CaHgLi (#187) by DFT-PBEsol -> volume 24.4 Å³ per atom